- LiBe<sub>5</sub>H<sub>11</sub> [C222<sub>1</sub>, orthorhombic], species: H2, start: crystal: r²SCAN first-stage gravimetric H<sub>2</sub> release capacity 14.38 %
- Li<sub>3</sub>Ca<sub>4</sub>Al<sub>2</sub>H<sub>9</sub> [I4mm, tetragonal]: r²SCAN first-stage gravimetric H<sub>2</sub> release capacity 0.62 %
- K<sub>2</sub>LiAlH<sub>6</sub> [P-3m1, trigonal]: r²SCAN first-stage gravimetric H<sub>2</sub> release capacity 3.13 %
- Sr<sub>2</sub>CoH<sub>5</sub> [I4mm, tetragonal]: r²SCAN first-stage gravimetric H<sub>2</sub> release capacity 0.42 %